Computed values

r2SCANh predicts that cubic Ba$_2$CaPoO$_6$ in Fm$\bar{3}$m, #225 has a theoretical band gap of 3.29 eV.

r2SCAN predicts that tetragonal Na$_2$MgC$_4$ in P$\bar{4}$m2, #115 has a formation energy of 0.19 eV per atom.